compound & space group & system & method & remark & result \\
\hline
NaPd6O8 & Pm-3 & - & r²SCAN & - & shear modulus 53 GPa; elastic modulus 146 GPa \\
Mg$_3$Ga$_{12}$As$_{14}$ & No. 156 & hydrogen at an interstitial site ($\mathrm{H_{i}}$) & r²SCAN & - & single-atom hydrogen binding energy in the host -0.78 eV; ΔV on adding one H atom -2.9 Å^3; change in total cell magnetisation on addition of one hydrogen atom 0.00 Bohr magnetons \\
ScAlO3 perovskite & Pnma & (121) surface & r²SCAN & - & surface energy per unit area 1.67 J m⁻² \\
CdGaAlSiP$_4$ & No. 82 & - & r²SCAN & - & bulk elastic modulus 86 GPa \\
CsRbKSnBS5 & P-1 & - & r²SCAN+rVV10 & - & average volume per atom 28.7 A^3/atom \\
Hg$_3$Ti$_6$N$_4$ & No. 194 & - & r²SCAN & - & formation energy -1.29 eV/atom \\
Y$_2$ON & No. 141 & - & r²SCAN+rVV10 & - & bulk elastic modulus 170 GPa \\
RbPbCl3 & Pnma & - & HSE06 & - & computed lowest direct bandgap 3.41 eV; computed band gap in the presence of spin-orbit coupling 2.35 eV \\
CaTbScO$_4$ & No. 19 & - & r²SCAN & 4f moments left out & magnetic moment 0.00 μB/atom \\
HfZrN$_2$ & No. 194 & - & r²SCAN & - & bulk elastic modulus 263 GPa \\
WMoO$_6$ & No. 174 & - & r²SCAN+rVV10 & - & formation energy -2.12 eV/atom \\
AgCuZnSiSe$_4$ & No. 82 & - & HSE06 & - & computed VBM–CBM gap 1.92 eV \\
Cu2O(SeO3) & P213 & - & r²SCAN+U & - & shear modulus 28 GPa; elastic modulus 75 GPa \\
(110)-oriented β-lithium orthovanadate surface & - & - & PBEsol & - & surface energy per unit area 0.47 J m⁻² \\
scandium monosulfide & No. 194 & - & PBEsol & - & shear modulus 69 GPa; elastic modulus 172 GPa \\
PrNiGe$_3$ & No. 65 & - & r²SCAN & - & formation energy -0.62 eV/atom \\
SrHf20Se12 & P21/m & - & r²SCAN & - & average volume per atom 22.0 A^3/atom \\
LaY$_5$W$_4$Sb$_2$O$_{24}$ & No. 3 & - & HSE06 & - & computed VBM–CBM gap 2.83 eV \\
Ni$_7$PtGa$_{16}$S$_{32}$ & No. 8 & - & r²SCAN+rVV10 & - & crystallographic density D$_x$ 4.20 g cm⁻³; energy above the lowest-energy combination of other phases 30 meV per atom; energy of cohesion 4.06 eV/atom \\
Be$_2$PN$_3$ & No. 9 & - & r²SCAN & - & magnetic moment 0.00 μB/atom \\
Pd$_2$PtSe$_3$ & No. 135 & - & r²SCAN & - & average volume per atom 20.1 A^3/atom \\
Ni$_2$As & No. 36 & - & r²SCAN & - & shear modulus 57 GPa; elastic modulus 154 GPa \\
K$_3$BiO$_3$ & No. 198 & - & r²SCAN & - & magnetic moment 0.00 μB/atom \\
(010)-oriented Cs$_6$As$_2$Se$_7$ surface & No. 11 & - & HSE06, as a correction to r²SCAN+rVV10 & - & HSE06-calculated ionization energy (IE) 3.59 eV; HSE06 electron affinity of the most stable surface 1.70 eV \\